DFT results

At the r2SCAN meta-GGA level, the (001) facet of alpha-F2Pb (space group Pnma) (15.7 Å slab) (remark: doubtful: it includes the strain energy of another functional's geometry) shows a surface energy σ of 0.2 J m-2.

According to PET-OMat-S (machine-learned potential), the (010) facet of CN2Ta3 (space group Amm2) (4.6 Å slab) has a surface energy σ of 2.7 J m-2.

At the DFT (PBE) level, the (110) facet of Au (4.3 Å slab) (remark: doubtful: it includes the strain energy of another functional's geometry) shows a surface energy σ of 0.9 J m-2. As measured, Au (fcc, Fm-3m) has a mean surface energy of 1.4 J/m² (solid surface tension).

According to DFT (PBE), the (100) facet of monoclinic AlGaO3 (space group C2/m) (17.7 Å slab) (remark: doubtful: it includes the strain energy of another functional's geometry) has a surface energy σ of 0.4 J m-2.

According to r2SCAN meta-GGA, the (10-10) facet of Cd3MgO6Zn2 (space group P31m) (15.2 Å slab) has a surface energy σ of 0.8 J m-2.

According to r2SCAN meta-GGA, the (010) surface of Li2TiO3 (space group Immm) (7.9 Å film) (remark: doubtful: it includes the strain energy of another functional's geometry) has a surface energy σ of 0.6 J m-2.

According to DFT (PBE), the (100) surface of Ti7C2N5 (space group C2/m) (9.4 Å film) (remark: doubtful: it includes the strain energy of another functional's geometry) has a surface energy σ of 1.9 J m-2.

At the MACE-MPA-0 (machine-learned potential) level, the (11-20) surface of In3Al2P3As2 (space group R3m) (4.1 Å film) shows a surface energy σ of 0.5 J m-2.

At the r2SCAN meta-GGA level, the (10-10) facet of AlNi (space group R-3m) (6.3 Å slab) (remark: doubtful: it includes the strain energy of another functional's geometry) shows a surface energy σ of 1.6 J m-2.

According to DFT (PBEsol), the (001) facet of PtSn4 (space group Ccce) (12.8 Å slab) has a surface energy σ of 0.8 J m-2.

At the DFT (PBE) level, the (001) facet of tetragonal Si2W (space group I4/mmm) (15.7 Å slab) shows a surface energy σ of 2.5 J m-2.

At the DFT (PBEsol) level, the (100) surface of GaAlSb2 (space group P-4m2) (15.2 Å film) shows a surface energy σ of 0.6 J m-2.

At the DFT-LDA level, the (010) facet of Cu2GeSe3 (space group Cc) (5.9 Å slab) (remark: doubtful: it includes the strain energy of another functional's geometry) shows a surface energy σ of 0.5 J m-2.

According to DFT (PBE), the (0001) facet of Ga2Li3 (space group R-3m) (18.4 Å slab) has a surface energy σ of 1.6 J m-2.

At the PET-MAD-S 1.6 (machine-learned potential) level, the (10-10) surface of BiPd (space group P63/mmc) (11.1 Å film) shows a surface energy σ of 0.7 J m-2.

According to DFT (PBE), the (010) facet of Cu5Ni (space group C2/m) (11.3 Å slab) (remark: doubtful: it includes the strain energy of another functional's geometry) has a surface energy σ of 1.6 J m-2.